Relaxed structures from a DFT study of these cases:
- a Si vacancy with added 3 H near the interface of nitrided SiO2 on 4H-SiC(11-20)
- a Si vacancy near the interface of nitrided SiO2 on 4H-SiC(11-20)

They can include metastable forms and reference structures, such as a clean host or a free molecule. Learned potentials proposed many of the starting structures, and made any amorphous part.

A periodic cell (C68H7N12O60Si106, charge +1), relaxed in HSE06:
253
Lattice="10.6618 0 0 0 10.0772 0 0.2082 1.0451 27.3764" pbc="T T T"
Si 2.622 0.165 0.607
C 2.712 2.126 0.575
Si 0.939 2.877 0.645
Si 8.002 0.4 0.733
Si 9.94 5.384 0.685
Si 6.186 7.814 0.72
C 6.291 9.687 0.713
Si 6.253 2.849 0.795
Si 4.581 5.28 0.792
Si 0.927 7.839 0.775
N 7.837 2.146 0.924
N 0.861 4.638 0.86
N 6.2 4.599 0.911
N 4.619 7.03 0.924
N 10.004 7.131 0.91
N 0.996 9.6 0.862
C 0.028 2.123 2.138
C 8.923 4.663 2.127
C 3.608 9.653 2.135
Si 0.064 0.234 2.173
Si 5.364 0.259 2.206
Si 3.57 2.739 2.207
Si 8.899 2.772 2.18
C 3.569 4.636 2.228
Si 1.806 5.268 2.203
Si 7.154 5.28 2.203
C 1.867 7.148 2.222
C 7.197 7.166 2.158
Si 3.637 7.747 2.213
Si 8.971 7.794 2.183
C 8.952 9.696 2.161
C 5.333 2.141 2.256
Si 2.707 0.213 3.709
Si 8.057 0.244 3.731
C 2.68 2.111 3.731
Si 0.906 2.746 3.718
C 0.922 4.639 3.747
Si 9.811 5.278 3.72
Si 0.946 7.788 3.746
Si 6.288 7.793 3.73
C 0.927 9.681 3.742
C 6.276 9.685 3.733
C 8.051 2.145 3.754
Si 6.26 2.762 3.763
C 6.273 4.655 3.763
Si 4.484 5.269 3.761
C 4.509 7.169 3.773
C 9.821 7.178 3.75
Si 0.048 0.235 5.274
Si 5.382 0.234 5.268
C 5.368 2.128 5.29
C 10.699 2.127 5.273
Si 3.588 2.745 5.269
Si 8.927 2.757 5.283
C 3.592 4.635 5.29
C 8.928 4.646 5.27
Si 1.816 5.268 5.272
Si 7.154 5.279 5.284
C 1.832 7.164 5.277
C 7.165 7.172 5.275
Si 3.608 7.791 5.287
Si 8.938 7.796 5.277
C 3.603 9.68 5.265
C 8.933 9.684 5.277
C 2.705 2.127 6.819
C 8.035 2.132 6.825
Si 0.929 2.751 6.802
Si 6.26 2.755 6.815
C 0.93 4.639 6.811
C 6.263 4.644 6.822
Si 4.488 5.271 6.815
Si 9.82 5.276 6.801
C 4.494 7.167 6.831
C 9.824 7.17 6.814
Si 0.939 7.792 6.795
Si 6.267 7.795 6.801
C 0.936 9.68 6.819
C 6.265 9.682 6.811
Si 2.711 10.31 6.804
Si 8.041 10.316 6.808
C 10.701 2.127 8.345
C 8.927 4.642 8.345
Si 1.823 5.27 8.331
Si 7.154 5.278 8.343
C 1.832 7.165 8.323
C 7.15 7.172 8.337
Si 8.922 7.794 8.332
Si 5.38 10.314 8.341
Si 10.704 10.315 8.348
C 5.372 2.129 8.352
Si 3.598 2.753 8.35
Si 8.926 2.753 8.353
C 3.6 4.644 8.357
Si 3.605 7.792 8.356
C 3.602 9.68 8.356
C 8.93 9.683 8.352
Si 0.913 7.795 9.813
C 2.705 2.126 9.901
C 8.039 2.132 9.906
Si 0.925 2.741 9.875
Si 6.262 2.76 9.873
C 0.926 4.629 9.864
C 6.271 4.641 9.884
Si 4.499 5.269 9.883
Si 9.815 5.269 9.871
C 4.503 7.169 9.93
C 9.818 7.166 9.859
Si 6.281 7.801 9.874
C 0.935 9.681 9.901
C 6.27 9.688 9.885
Si 2.711 10.314 9.886
Si 8.05 10.316 9.889
C 7.229 7.136 11.343
C 1.788 7.165 11.308
C 10.71 2.118 11.424
C 5.377 2.17 11.418
Si 8.928 2.744 11.444
Si 3.588 2.756 11.432
C 3.608 4.639 11.412
C 8.937 4.63 11.431
Si 1.824 5.252 11.366
Si 7.164 5.271 11.405
Si 3.533 7.814 11.395
Si 8.976 7.8 11.4
C 3.605 9.695 11.448
C 8.939 9.69 11.442
Si 5.39 10.35 11.398
Si 10.716 10.304 11.45
H 6.735 7.45 12.258
Si 1.005 7.802 12.843
C 0.949 4.613 12.932
Si 9.861 5.274 12.931
C 9.913 7.163 12.946
C 2.68 2.136 13.029
C 8.033 2.159 13.036
Si 0.904 2.705 12.977
Si 6.257 2.809 12.966
C 6.267 4.733 13.011
Si 4.433 5.239 12.986
C 6.276 9.849 12.963
Si 2.716 10.343 12.983
Si 8.086 10.319 13.007
C 3.871 7.043 13.123
H 6.18 8.774 13.117
C 0.972 9.664 13.069
N 2.361 7.022 13.921
N 10.601 2.006 14.301
N 5.259 2.201 14.283
N 3.514 4.555 14.31
Si 1.953 5.293 14.327
N 9.038 9.596 14.343
Si 5.376 10.55 14.401
Si 3.652 2.836 14.48
Si 9.028 2.782 14.524
C 9.056 4.688 14.542
Si 7.286 5.373 14.491
N 7.467 7.109 14.509
Si 9.035 7.84 14.454
C 3.661 9.795 14.516
Si 3.688 7.988 14.648
Si 10.623 10.34 14.564
H 6.791 7.602 15.077
H 3.151 10.196 15.4
O 6.299 10.034 15.615
O 1.028 5.283 15.658
O 9.879 7.187 15.713
H 8.456 2.29 15.794
O 6.46 4.905 15.796
Si 10.075 5.562 15.891
O 3.165 2.5 16.009
O 4.185 7.418 16.044
O 0.484 9.912 16.072
O 4.177 4.683 17.116
Si 5.759 5.035 17.228
Si 6.432 10.031 17.203
Si 3.363 3.319 17.418
O 9.653 5.111 17.376
Si 4.7 7.615 17.583
O 7.829 9.373 17.585
O 6.444 1.451 17.729
Si 0.574 9.96 17.717
O 5.893 6.552 17.761
O 5.221 9.124 17.762
O 0.485 1.428 18.131
O 1.932 3.584 18.077
O 1.979 9.347 18.234
O 6.433 4.006 18.254
O 4.255 2.505 18.5
O 3.507 7.323 18.61
O 10.108 9.162 18.57
Si 5.86 2.571 18.714
Si 0.984 2.666 19.021
Si 9.926 5.037 18.974
Si 8.56 9.29 19.023
O 10.339 3.533 19.391
O 0.485 6.034 19.351
Si 2.744 8.514 19.405
O 7.912 8.017 19.767
O 8.646 5.5 19.853
O 8.279 10.582 19.962
O 3.893 9.393 20.102
O 6.334 2.321 20.21
O 1.839 2.19 20.295
O 1.77 7.927 20.546
Si 8.436 6.851 20.747
Si 0.666 6.782 20.782
Si 7.222 1.207 20.98
O 9.893 7.386 21.231
Si 4.556 9.823 21.511
O 6.144 10.165 21.459
Si 2.36 1.865 21.779
O 3.765 1.092 21.89
O 1.039 5.717 21.938
O 7.449 6.604 21.987
O 8.064 1.979 22.123
O 1.188 0.986 22.477
O 4.303 8.611 22.542
O 2.633 3.203 22.645
O 9.677 4.133 22.669
O 6.998 4.225 22.94
Si 8.322 3.29 23.053
Si 0.177 5.164 23.199
Si 6.834 5.806 23.274
O 5.302 6.325 23.534
Si 4.934 7.895 23.843
O 10.184 6.385 23.995
O 6.386 8.539 24.064
Si 1.018 10.853 24.073
Si 2.308 3.404 24.217
O 1.19 4.547 24.282
O 10.128 10.74 24.435
O 1.893 9.593 24.531
O 8.569 2.791 24.576
O 7.691 6.005 24.641
O 1.649 2.063 24.823
O 7.553 10.528 25.021
O 3.595 3.75 25.107
Si 9.089 6.674 25.123
O 3.993 8.23 25.129
O 8.876 8.271 25.066
Si 8.885 1.339 25.198
Si 7.42 8.942 25.207
Si 2.836 9.174 25.772
Si 4.037 3.992 26.636
O 9.517 6.13 26.587
O 6.89 8.408 26.629
O 3.378 10.487 26.624
O 9.154 1.323 26.785
O 5.585 3.47 26.847
H 0.406 3.61 26.788
O 1.877 8.37 26.798
O 4.105 5.617 26.863
H 5.96 11.078 27.199

A periodic cell (C68H7N12O60Si106, net moment 1 μB), relaxed in HSE06:
253
Lattice="10.6618 0 0 0 10.0772 0 0.2082 1.0451 27.3764" pbc="T T T"
Si 2.634 0.169 0.616
C 2.724 2.13 0.581
Si 8.014 0.405 0.742
Si 0.951 2.882 0.656
Si 9.953 5.387 0.696
Si 6.2 7.816 0.728
C 6.303 9.69 0.718
Si 6.264 2.853 0.803
Si 4.592 5.284 0.799
Si 0.939 7.842 0.789
N 7.848 2.151 0.931
N 0.875 4.643 0.87
N 6.212 4.603 0.917
N 4.631 7.034 0.925
N 10.016 7.135 0.918
N 1.007 9.604 0.87
C 0.04 2.127 2.146
C 8.935 4.668 2.135
C 3.62 9.658 2.139
Si 0.076 0.238 2.185
Si 5.376 0.263 2.213
Si 3.581 2.743 2.215
Si 8.911 2.777 2.191
C 3.582 4.641 2.234
Si 1.819 5.273 2.217
Si 7.165 5.284 2.212
C 1.879 7.153 2.232
C 7.21 7.17 2.164
Si 3.65 7.751 2.221
Si 8.984 7.798 2.194
C 8.964 9.701 2.167
C 5.344 2.145 2.26
Si 2.72 0.218 3.718
Si 8.07 0.249 3.742
C 2.692 2.117 3.736
Si 0.917 2.752 3.731
Si 9.823 5.283 3.734
Si 6.301 7.798 3.739
C 0.94 9.687 3.75
C 6.288 9.691 3.736
C 8.063 2.151 3.761
Si 6.272 2.767 3.773
C 0.935 4.645 3.757
C 6.286 4.661 3.769
Si 4.496 5.274 3.771
C 4.521 7.175 3.775
C 9.834 7.184 3.759
Si 0.96 7.794 3.762
Si 0.061 0.24 5.288
Si 5.395 0.24 5.276
C 0.049 2.134 5.281
C 5.38 2.135 5.294
Si 3.6 2.751 5.279
Si 8.939 2.762 5.296
C 3.605 4.641 5.295
C 8.94 4.652 5.279
Si 1.828 5.274 5.29
Si 7.167 5.284 5.296
C 1.844 7.171 5.292
C 7.179 7.178 5.277
Si 3.622 7.797 5.294
Si 8.952 7.801 5.291
C 3.615 9.686 5.267
C 8.947 9.69 5.283
C 2.716 2.133 6.821
C 8.048 2.139 6.832
Si 0.941 2.758 6.818
Si 6.271 2.762 6.825
C 0.943 4.646 6.824
C 6.276 4.651 6.828
Si 4.499 5.277 6.826
Si 9.832 5.282 6.819
C 4.507 7.173 6.826
C 9.838 7.176 6.824
Si 0.952 7.798 6.822
Si 6.281 7.802 6.807
C 0.949 9.686 6.828
C 6.279 9.689 6.811
Si 2.723 10.317 6.813
Si 8.056 10.322 6.821
C 1.846 7.173 8.348
C 7.171 7.179 8.336
Si 5.389 10.322 8.344
C 5.381 2.136 8.352
C 10.714 2.134 8.355
Si 3.607 2.759 8.36
Si 8.938 2.76 8.368
C 3.609 4.648 8.357
C 8.94 4.65 8.357
Si 1.834 5.278 8.355
Si 7.166 5.285 8.36
Si 3.618 7.799 8.357
Si 8.948 7.8 8.356
C 3.614 9.688 8.352
C 8.946 9.689 8.36
Si 10.722 10.318 8.369
C 2.714 2.132 9.902
C 8.046 2.137 9.909
Si 0.938 2.754 9.893
Si 6.268 2.766 9.882
C 0.942 4.643 9.886
C 6.275 4.646 9.888
Si 4.503 5.278 9.889
Si 9.828 5.278 9.895
C 4.51 7.177 9.894
C 9.852 7.175 9.88
Si 0.96 7.797 9.878
Si 6.275 7.814 9.871
C 0.953 9.685 9.915
C 6.281 9.697 9.876
Si 2.727 10.317 9.897
Si 8.061 10.321 9.899
C 7.297 7.103 11.238
C 10.716 2.127 11.429
C 5.382 2.173 11.412
Si 3.593 2.767 11.44
C 3.616 4.647 11.415
C 8.94 4.632 11.438
Si 1.837 5.269 11.412
Si 7.163 5.263 11.429
C 1.843 7.176 11.397
Si 3.618 7.8 11.425
Si 8.992 7.814 11.431
C 3.619 9.7 11.439
C 8.952 9.7 11.443
Si 5.397 10.358 11.393
Si 8.935 2.747 11.456
Si 10.731 10.31 11.469
Si 9.856 5.282 12.944
C 9.896 7.168 12.949
H 5.517 7.371 12.913
C 6.307 9.86 12.933
C 2.677 2.146 13.024
C 8.042 2.153 13.037
Si 0.904 2.723 12.991
Si 6.261 2.786 12.972
C 0.941 4.628 12.957
C 6.277 4.684 13.014
Si 4.468 5.269 12.975
C 4.459 7.128 12.979
Si 1.006 7.787 12.96
H 6.289 8.777 13.019
Si 2.716 10.34 12.983
Si 8.1 10.328 13.01
C 0.963 9.677 13.068
N 2.017 7.104 14.228
N 10.596 2.009 14.306
N 5.231 2.178 14.262
N 3.492 4.617 14.295
N 9.037 9.587 14.348
Si 1.896 5.367 14.387
Si 5.345 10.505 14.368
Si 9.024 2.779 14.524
Si 3.641 2.879 14.46
C 9.033 4.677 14.543
Si 7.272 5.355 14.485
N 7.455 7.089 14.487
Si 3.589 7.829 14.457
Si 9.023 7.822 14.46
C 3.661 9.697 14.457
Si 10.622 10.341 14.557
H 6.712 7.608 14.934
H 3.144 10.047 15.36
O 6.319 10.068 15.58
O 0.964 5.11 15.714
O 9.847 7.144 15.723
H 8.449 2.281 15.792
O 6.444 4.88 15.793
Si 10.044 5.519 15.903
O 4.217 7.345 15.88
O 3.143 2.522 15.986
O 0.465 9.927 16.08
O 4.144 4.68 17.119
Si 5.727 5.034 17.212
Si 6.376 10.013 17.165
Si 3.326 3.319 17.402
O 9.568 5.095 17.391
Si 4.63 7.591 17.421
O 5.13 9.11 17.64
O 7.753 9.337 17.597
O 6.394 1.418 17.747
O 5.835 6.557 17.732
Si 0.538 9.975 17.713
O 0.408 1.439 18.143
O 1.9 3.573 18.082
O 6.393 3.999 18.248
O 1.946 9.417 18.278
O 3.415 7.324 18.444
O 4.212 2.5 18.493
O 10.066 9.16 18.549
Si 5.817 2.563 18.701
Si 0.941 2.669 19.018
Si 9.879 5.033 18.973
Si 8.521 9.29 19.009
O 0.446 6.032 19.328
Si 2.743 8.488 19.341
O 10.306 3.541 19.415
O 7.9 8.03 19.801
O 8.621 5.504 19.885
O 8.256 10.593 19.942
O 3.946 9.278 20.067
O 6.294 2.321 20.205
O 1.791 2.192 20.301
O 1.794 7.887 20.506
Si 0.664 6.772 20.752
Si 8.437 6.864 20.764
Si 7.197 1.21 20.958
O 9.905 7.39 21.233
Si 4.556 9.774 21.471
O 6.137 10.154 21.451
O 3.732 1.033 21.811
Si 2.348 1.84 21.759
O 1.033 5.702 21.912
O 7.468 6.62 22.023
O 8.04 1.977 22.11
O 1.18 0.978 22.488
O 4.308 8.597 22.548
O 2.674 3.157 22.646
O 9.677 4.117 22.661
O 7 4.228 22.945
Si 8.317 3.28 23.04
Si 0.18 5.149 23.177
Si 6.844 5.806 23.291
O 5.31 6.32 23.553
Si 4.94 7.892 23.85
O 10.19 6.36 23.995
O 6.393 8.535 24.075
Si 1.024 10.848 24.082
Si 2.327 3.389 24.207
O 1.208 4.532 24.247
O 1.902 9.59 24.541
O 10.137 10.734 24.451
O 8.568 2.78 24.564
O 7.698 5.992 24.663
O 1.659 2.058 24.83
O 7.564 10.519 25.028
O 3.602 3.75 25.111
Si 9.102 6.661 25.127
O 4.002 8.231 25.137
O 8.887 8.258 25.061
Si 8.89 1.337 25.202
Si 7.434 8.933 25.213
Si 2.847 9.176 25.782
Si 4.046 3.995 26.641
O 9.537 6.131 26.593
O 6.911 8.405 26.639
O 3.388 10.491 26.629
O 9.159 1.334 26.788
H 0.42 3.619 26.795
O 1.889 8.373 26.809
O 5.595 3.475 26.851
O 4.117 5.62 26.867
H 5.973 11.081 27.203

A periodic cell (C68H7N12O60Si106, charge -1), relaxed in HSE06:
253
Lattice="10.6618 0 0 0 10.0772 0 0.2082 1.0451 27.3764" pbc="T T T"
Si 2.639 0.169 0.619
C 2.727 2.131 0.581
Si 8.017 0.405 0.745
Si 0.954 2.882 0.659
Si 9.957 5.387 0.698
Si 6.205 7.816 0.731
C 6.307 9.69 0.717
Si 6.267 2.853 0.805
Si 4.596 5.284 0.802
Si 0.945 7.842 0.79
N 7.852 2.152 0.928
N 0.88 4.643 0.867
N 6.217 4.603 0.915
N 4.635 7.035 0.924
N 10.021 7.135 0.914
N 1.012 9.604 0.867
C 0.044 2.127 2.144
C 8.94 4.667 2.133
C 3.625 9.657 2.138
Si 0.082 0.238 2.187
Si 5.381 0.262 2.217
Si 3.586 2.743 2.219
Si 8.914 2.776 2.193
C 3.587 4.64 2.234
Si 1.823 5.272 2.219
Si 7.17 5.283 2.214
C 1.885 7.152 2.23
C 7.215 7.17 2.161
Si 3.656 7.75 2.224
Si 8.989 7.798 2.195
C 8.969 9.7 2.165
C 5.349 2.145 2.259
Si 2.725 0.218 3.723
Si 8.075 0.248 3.745
C 2.696 2.117 3.735
Si 0.922 2.751 3.735
Si 9.828 5.283 3.737
Si 6.307 7.798 3.742
C 0.944 9.686 3.747
C 6.293 9.69 3.735
C 8.067 2.151 3.758
Si 6.276 2.767 3.776
C 0.94 4.644 3.755
C 6.291 4.66 3.767
Si 4.501 5.274 3.775
C 4.527 7.175 3.773
C 9.84 7.184 3.755
Si 0.965 7.793 3.765
Si 0.065 0.239 5.292
Si 5.4 0.239 5.282
C 0.053 2.133 5.278
C 5.385 2.134 5.291
Si 3.604 2.75 5.284
Si 8.943 2.761 5.3
C 3.61 4.641 5.294
C 8.945 4.651 5.275
Si 1.834 5.273 5.294
Si 7.171 5.284 5.3
C 1.851 7.17 5.288
C 7.185 7.177 5.274
Si 3.629 7.797 5.3
Si 8.958 7.8 5.292
C 3.62 9.686 5.266
C 8.951 9.689 5.279
C 2.72 2.133 6.819
C 8.051 2.137 6.827
Si 0.945 2.757 6.823
Si 6.275 2.761 6.83
C 0.948 4.646 6.822
C 6.281 4.65 6.825
Si 4.505 5.277 6.832
Si 9.838 5.281 6.822
C 4.515 7.173 6.826
C 9.847 7.174 6.816
Si 0.96 7.797 6.825
Si 6.29 7.801 6.813
C 0.954 9.686 6.825
C 6.283 9.688 6.81
Si 2.729 10.317 6.821
Si 8.059 10.32 6.825
C 5.385 2.137 8.347
C 1.856 7.172 8.343
C 7.179 7.176 8.33
C 10.716 2.133 8.351
Si 3.612 2.759 8.366
Si 8.939 2.757 8.373
C 3.616 4.649 8.357
C 8.945 4.647 8.351
Si 1.841 5.278 8.36
Si 7.172 5.285 8.363
Si 3.629 7.8 8.367
Si 8.954 7.799 8.353
C 3.618 9.689 8.352
C 8.95 9.688 8.353
Si 5.396 10.321 8.358
Si 10.724 10.317 8.373
C 2.715 2.135 9.897
C 8.047 2.135 9.904
Si 0.94 2.751 9.896
Si 6.267 2.766 9.889
C 0.947 4.64 9.883
C 6.284 4.651 9.887
Si 4.511 5.283 9.898
Si 9.834 5.275 9.894
C 4.521 7.18 9.9
C 9.864 7.169 9.861
Si 0.964 7.796 9.876
Si 6.3 7.808 9.875
C 0.955 9.685 9.909
C 6.285 9.691 9.873
Si 2.732 10.318 9.906
Si 8.058 10.316 9.905
C 7.26 7.142 11.319
C 10.715 2.124 11.423
C 5.374 2.169 11.395
Si 3.602 2.769 11.441
C 8.939 4.632 11.428
C 3.62 4.655 11.419
Si 1.841 5.271 11.415
Si 7.167 5.278 11.435
C 1.842 7.175 11.39
Si 3.616 7.809 11.436
Si 8.994 7.803 11.398
C 3.615 9.703 11.437
C 8.949 9.689 11.432
Si 5.426 10.324 11.443
Si 8.931 2.742 11.461
Si 10.718 10.306 11.468
H 6.823 7.618 12.196
Si 9.851 5.283 12.938
C 9.892 7.167 12.93
C 6.294 9.82 12.932
C 2.674 2.147 13.017
C 8.051 2.143 13.03
Si 0.903 2.719 12.988
Si 6.255 2.753 12.97
C 0.936 4.624 12.952
C 6.279 4.676 13.012
Si 4.482 5.286 12.984
C 4.425 7.147 13.003
H 5.418 7.589 12.988
Si 0.993 7.785 12.951
Si 2.714 10.339 12.981
Si 8.029 10.282 13.003
C 0.957 9.676 13.06
N 1.975 7.103 14.238
N 10.598 2.005 14.303
N 5.219 2.175 14.264
N 3.489 4.623 14.293
N 9.028 9.575 14.341
Si 5.366 10.463 14.312
Si 1.89 5.363 14.383
H 6.668 7.681 14.45
Si 9.014 7.816 14.45
Si 9.019 2.769 14.508
Si 3.648 2.878 14.451
C 9.031 4.671 14.54
Si 7.265 5.345 14.488
N 7.464 7.064 14.527
Si 3.541 7.841 14.465
C 3.645 9.703 14.461
Si 10.603 10.334 14.539
H 3.138 10.083 15.357
O 6.306 10.122 15.589
O 0.963 5.09 15.715
O 9.846 7.128 15.708
H 8.451 2.279 15.784
O 6.45 4.826 15.796
Si 10.043 5.506 15.887
O 4.151 7.34 15.896
O 3.126 2.529 15.981
O 0.45 9.927 16.076
O 4.142 4.678 17.125
Si 5.729 5.023 17.201
Si 6.369 10.014 17.155
Si 3.322 3.318 17.39
O 9.573 5.091 17.389
Si 4.63 7.584 17.409
O 5.132 9.099 17.643
O 7.749 9.338 17.596
O 5.836 6.548 17.712
Si 0.533 9.97 17.7
O 6.398 1.398 17.8
O 1.901 3.578 18.089
O 0.418 1.431 18.152
O 6.381 3.999 18.264
O 1.939 9.399 18.268
O 4.202 2.497 18.491
O 3.439 7.317 18.472
O 10.064 9.166 18.556
Si 5.805 2.563 18.709
Si 0.945 2.669 19.015
Si 9.884 5.031 18.963
Si 8.515 9.298 19.001
O 0.451 6.029 19.329
Si 2.745 8.487 19.335
O 10.31 3.541 19.42
O 7.903 8.039 19.808
O 8.629 5.506 19.884
O 8.252 10.598 19.946
O 3.929 9.305 20.069
O 6.276 2.333 20.226
O 1.793 2.196 20.306
O 1.799 7.888 20.509
Si 0.669 6.773 20.748
Si 8.444 6.867 20.757
Si 7.189 1.217 20.953
O 9.911 7.387 21.237
Si 4.552 9.783 21.47
O 6.133 10.159 21.456
O 3.732 1.038 21.835
Si 2.348 1.846 21.761
O 1.039 5.704 21.915
O 7.476 6.62 22.021
O 8.038 1.979 22.111
O 1.178 0.986 22.492
O 4.31 8.598 22.543
O 2.671 3.164 22.65
O 9.678 4.12 22.663
O 7.002 4.23 22.949
Si 8.318 3.281 23.037
Si 0.182 5.154 23.175
Si 6.85 5.81 23.287
O 5.315 6.324 23.551
Si 4.943 7.896 23.844
O 10.192 6.364 23.994
O 6.395 8.539 24.073
Si 1.026 10.853 24.084
Si 2.326 3.394 24.211
O 1.205 4.536 24.25
O 1.905 9.595 24.541
O 10.139 10.735 24.454
O 8.571 2.782 24.563
O 7.701 5.997 24.662
O 1.658 2.063 24.834
O 7.566 10.521 25.025
O 3.602 3.755 25.113
Si 9.105 6.664 25.128
O 4.004 8.235 25.132
O 8.889 8.261 25.06
Si 8.891 1.339 25.203
Si 7.435 8.935 25.213
Si 2.85 9.18 25.782
Si 4.048 3.996 26.645
O 9.542 6.133 26.592
O 6.911 8.408 26.637
O 3.393 10.494 26.627
O 9.16 1.335 26.787
O 5.598 3.477 26.849
H 0.427 3.621 26.796
O 1.893 8.375 26.806
O 4.121 5.621 26.867
H 5.977 11.081 27.204
